Simulation summary

[DFT (PBEsol)] RbO₃Br (11-20) surface (space group #160), slab thickness = 9.2 Å: ionization potential (IP) = 6.67 eV